Calculated properties

The (100) face of orthorhombic Mn5Ge (#65) (3.7 Å thin film) was studied in PBEsol (remark: doubtful), where its mean nearest-neighbor separation equals 2.402 Å, its slab thickness between the outermost nuclei equals 2.612 Å and its minimum nearest-neighbour distance equals 2.371 Å.
A neutral vacancy on the Ga sublattice in tetragonal NbPt6Ga (#123) (supercell of 32 atoms) was studied in r2SCAN, where its density of states within about 0.4 eV of the Fermi energy equals 0.467 states/eV per atom.
Ag10FeCu5 (P4mm) (middle pair) was studied in r2SCAN, where its density of states within about 0.4 eV of the Fermi energy equals 0.395 states/eV per atom, its spin polarization near E_F equals -31.08 %, its net magnetic moment of the simulation cell (spin only) equals 6.032 Bohr magnetons and its max. atomic spin moment m_s equals 3.140 Bohr magnetons.
The (010) face of monoclinic Mo2AsS2 (#11) (6.3 Å thin film) was studied in PBEsol, where its surface energy per unit area equals 1.4 J/m^2.
Within AM05, the (001) face of triclinic BaAgF5 (#2) (7.6 Å thin film) is found to have a theoretical band-gap energy of 1.4 eV.
Within HSE06, a neutral vacancy on the Cd sublattice (site 1 of 4) in trigonal Cd2ZnS2Te (#156) (supercell of 36 atoms) is found to have a theoretical ε(lowest unoccupied) − ε(highest occupied) of 0.000 eV.
α′-Ag3In (#221) was studied in BEEF-vdW, where its density of states within about 0.2 eV of the Fermi energy equals 0.324 states/eV per atom and its average Fermi velocity equals 11.77 10⁵ m/s.
orthorhombic RbKS (#62) was studied in GW (G0W0@r²SCAN), where its theoretical widest gap in the density of states around E_F equals 3.991 eV and its theoretical ε(lowest unoccupied) − ε(highest occupied) equals 3.991 eV.